{"formula": "LaSnSe", "sg": "I4/mmm", "xc": "DFT-PBEsol", "density of electronic states g(E) within roughly 0.2 eV on either side of the Fermi level [states/eV per atom]": 0.501, "arithmetic mean of the Voigt and Reuss shear moduli [GPa]": 36.55, "Hill Young's modulus E_H [GPa]": 91.75, "C11 [GPa]": 121.3, "C12 [GPa]": 64.29, "C13 [GPa]": 30.43}
{"formula": "tetragonal Al4 Ni3 Rh1", "sg": "P4/mmm, #123", "xc": "DFT-PBEsol", "C33 [GPa]": 255.6, "C44 [GPa]": 124.6, "Poisson's ratio from the Hill-averaged bulk and shear moduli": 0.287, "speed of sound (longitudinal, polycrystalline) [km/s]": 6.758, "transverse sound velocity v_t of the polycrystalline aggregate [km/s]": 3.691, "θ_D from the mean sound velocity [K]": 533.7}
{"formula": "(001) tetragonal F1 Ga1 Mo1 O4 surface", "sg": "P4/nmm, #129", "case": "8.0 Å slab", "xc": "HSEsol", "theoretical bandgap energy [eV]": 4.51}
{"formula": "(100) tetragonal La1 Mg2 Zn2 surface", "sg": "I4/mmm, #139", "case": "4.3 Å slab", "xc": "DFT (LDA)", "theoretical bandgap energy [eV]": 0.00}
{"formula": "Ge1 Sn1 Te3", "case": "In_Ge in a sheet, sublattice concentration 1/6", "xc": "DFT-HSE06", "remark": "doubtful: the average over energy may be far from the value at the Fermi level itself, and can even change the other way", "density of electronic states g(E) within roughly 0.4 eV on either side of the Fermi level [states/eV per atom]": 0.330}
{"formula": "(11-20) rhombohedral Al1 C1 Zr2 surface", "sg": "R-3m, #166", "case": "9.9 Å slab", "xc": "vdW-DF-cx", "remark": "doubtful: it includes the strain energy of another functional's geometry", "surface energy [J m-2]": 2.42}
{"formula": "(110) monoclinic Bi2 O7 Si2 surface", "sg": "C2/m, #12", "case": "5.6 Å slab", "xc": "DFT-HSE06", "theoretical minimum direct band gap [eV]": 3.994}
{"formula": "tetragonal Hg1 Li2 Se4 Si1", "sg": "I-42m, #121", "case": "Va_Li^×, periodic cell with 32 atoms", "xc": "r2SCAN+rVV10", "remark": "doubtful", "cell spin magnetic moment [μB]": 0.334, "maximum spin magnetic moment on a single atom [μB]": 0.039}
{"formula": "rhombohedral C2 Cr3", "sg": "R-3c, #167", "xc": "DFT (LDA)", "density of electronic states g(E) within roughly 0.2 eV on either side of the Fermi level [states/eV per atom]": 1.123}
{"formula": "(100) tetragonal Fe2 Ga1 Ni1 surface", "sg": "I4/mmm, #139", "case": "3.5 Å slab", "xc": "LDA+SOC", "density of electronic states g(E) within roughly 0.2 eV on either side of the Fermi level [states/eV per atom]": 1.082, "maximum spin magnetic moment on a single atom [μB]": 2.379, "max. abs. orbital moment on a single atom [μB]": 0.060}
{"formula": "tetragonal Al3 Co2 Nb1", "sg": "P4/mmm, #123", "case": "Va_Co^×, periodic cell with 24 atoms", "xc": "DFT-PBEsol", "density of electronic states g(E) within roughly 0.4 eV on either side of the Fermi level [states/eV per atom]": 0.531}
{"formula": "Ti6N5", "sg": "C2/m", "case": "neutral N interstitial, 33-atom cell", "xc": "DFT-PBEsol", "density of electronic states g(E) within roughly 0.4 eV on either side of the Fermi level [states/eV per atom]": 0.411}
{"formula": "(100) monoclinic Cd1 Cl4 K2 surface", "sg": "C2/m, #12", "case": "17.2 Å slab", "xc": "r2SCAN+D3(BJ)", "E_vac − E_CBM [eV]": 1.98}
{"formula": "trigonal Cd2 S1 Se3 Zn2", "sg": "P3m1, #156", "xc": "DD-r2SCANH", "theoretical maximum gap around the Fermi energy [eV]": 2.332, "theoretical energy separation between the highest filled and lowest empty states [eV]": 2.332}
{"formula": "orthorhombic Ni1 Ti2 W1", "sg": "Cmmm, #65", "xc": "EAM (force field)", "arithmetic mean of the Voigt and Reuss shear moduli [GPa]": 64.85, "Hill Young's modulus E_H [GPa]": 171.7, "C11 [GPa]": 227.1, "C12 [GPa]": 131.7, "C13 [GPa]": 140.4, "C33 [GPa]": 188.9}
{"formula": "cubic Br3 Sb1 Sr3", "sg": "Pm-3m, #221", "case": "Sn_Sb, sublattice concentration 1/4", "xc": "DFT-r2SCAN", "a-axis lattice constant [Å]": 6.442, "⟨d_NN⟩ (dopant site, 6-fold coordination) [Å]": 3.228, "per-atom volume change ΔV/V_0 [%]": 0.320}
{"formula": "BN", "sg": "F-43m", "case": "Cu substituting for B, 1 in 27", "xc": "AM05", "remark": "doubtful: the moment doesn't fit the electron count, so bands are partly filled on this k-mesh", "cell spin magnetic moment [μB]": 0.790, "maximum spin magnetic moment on a single atom [μB]": 0.239}
{"formula": "(100) orthorhombic Cd3 S2 Te3 Zn2 surface", "sg": "Imm2, #44", "case": "4.3 Å slab", "xc": "DFT (LDA)", "theoretical minimum direct band gap [eV]": 1.231}
{"formula": "tetragonal O2 S1 W1", "sg": "P4/mmm, #123", "xc": "vdW-DF-C09", "remark": "doubtful: the cell and its end members may not have kept one structure", "formation energy referenced to the Pm-3m phases of WO3 and WS3 [meV atom⁻¹]": -4.397}
{"formula": "wolframite-type MgWO4", "sg": "P2/c", "case": "(001) surface, 7.4 Å film", "xc": "DFT-PBEsol", "E_vac − E_CBM [eV]": 4.12}
{"formula": "(110) tetragonal Pd4 V1 W1 surface", "sg": "P4/mmm, #123", "case": "7.7 Å slab", "xc": "DFT-PBEsol", "surface energy [J m-2]": 2.40}
{"formula": "(100) tetragonal Eu1 K1 Na1 Nb1 O5 surface", "sg": "P4/nmm, #129", "case": "5.6 Å slab", "xc": "DFT-PBEsol", "ionisation energy [eV]": 4.22}
{"formula": "tetragonal Cl4 Cs2 Pt1", "sg": "P4/mmm, #123", "case": "Va_Cs^×, vs. pure elements, 28 atoms/cell", "xc": "r2SCAN+rVV10", "E_f [eV]": 5.07}
{"formula": "rhombohedral C3 Cr2 Hf2", "sg": "R3m, #160", "case": "Va_C^× (next to 3 Cr), periodic cell with 28 atoms", "xc": "DFT-PBEsol", "remark": "doubtful", "density of electronic states g(E) within roughly 0.4 eV on either side of the Fermi level [states/eV per atom]": 0.539, "cell spin magnetic moment [μB]": 0.000, "maximum spin magnetic moment on a single atom [μB]": 0.000}
{"formula": "NbAu4", "sg": "I4/m", "case": "(110) surface, 4.5 Å film", "xc": "DFT-PBEsol", "theoretical bandgap energy [eV]": 0.00}
{"formula": "hexagonal B2 Ba1 Rh3", "sg": "P6/mmm, #191", "case": "Ni_Rh, sublattice concentration 1/18", "xc": "DFT-HSE06", "density of electronic states g(E) within roughly 0.4 eV on either side of the Fermi level [states/eV per atom]": 0.232}
{"formula": "orthorhombic Cd1 Se1 Te1 Zn1", "sg": "Pmn21, #31", "case": "Cu_Zn, sublattice concentration 1/8", "xc": "optPBE-vdW", "theoretical maximum gap around the Fermi energy [eV]": 0.427, "theoretical energy separation between the highest filled and lowest empty states [eV]": 0.000}
{"formula": "monoclinic S3 Sc6 Se2", "sg": "C2/m, #12", "case": "Cl_S (site 2 of 2), sublattice concentration 1/9", "xc": "DFT-PBEsol", "density of electronic states g(E) within roughly 0.4 eV on either side of the Fermi level [states/eV per atom]": 0.540}
{"formula": "(100) tetragonal Al2 Ga1 N3 surface", "sg": "I-4m2, #119", "case": "7.8 Å slab", "xc": "DFT-r2SCAN", "surface energy [J m-2]": 2.36}
{"formula": "(110) tetragonal In8 Se1 surface", "sg": "I4/mmm, #139", "case": "16.0 Å slab", "xc": "DFT-r2SCAN", "electron work function [eV]": 3.74}
{"formula": "(100) orthorhombic ordered AgCl0.5Br0.5 surface", "sg": "Fmm2, #42", "case": "16.8 Å slab", "xc": "AM05", "remark": "doubtful: it includes the strain energy of another functional's geometry", "surface energy [J m-2]": 0.07}
{"formula": "KMgSbCl6", "sg": "P312", "case": "Ge substituting for Sb, 16.7% Ge", "xc": "DFT-HSE06", "a-axis lattice constant [Å]": 6.700, "lattice parameter c [Å]": 6.959, "⟨d_NN⟩ (dopant site, 6-fold coordination) [Å]": 2.474, "per-atom volume change ΔV/V_0 [%]": -1.201}